First-principles data

According to HSE06@PBE, SnSO4 (stannous sulfate) [Pnma, no. 62] (P = 6 GPa) has a calculated band gap of 4.7 eV.

At the GGA-PBEsol level, BiAlSr2O6 [P4/mmm, no. 123] shows an atomic volume of 13 Å^3/atom.

At the AM05 level, InN [P63/mmc] shows a calculated band gap of 0.0 eV. As measured, InN (wurtzite, P63mc) has a band gap of 0.7 eV (298 K, approximate).

According to GGA-PBE, Sn2CuCo [P-6m2, no. 187] (-2% [11-20] uniaxial strain) has an atomic volume of 18 Å^3/atom.